- MgZn<sub>2</sub>Se<sub>2</sub>Te (No. 8): HSE06 median energy of the optical transitions 6.259 eV